DFT results

With r²SCAN+rVV10, we obtain for a Mg atom (in Cl3HfMgO; bonded to O, and to 4 O of the surface) of the adsorbed product of the step Mg-O-H* + HfCl4 → Mg-O-HfCl3* + HCl (earlier: MgCp2 binds at O-H and loses Cp as CpH, then H2O replaces the grafted group's Cp with OH, releasing CpH) on α-cristobalite SiO2(101) with 4.9 Q³ silanols/nm² (coverage 0.61 per nm²) (remark: the product may have lower forms) a bond length Mg-O of 1.90 Å, a shortest bond length Mg-O (to the surface) of 1.87 Å, a longest bond length Mg-O (to the surface) of 2.30 Å and a height above the adsorbate-free surface's top heavy atom of 0.3 Å.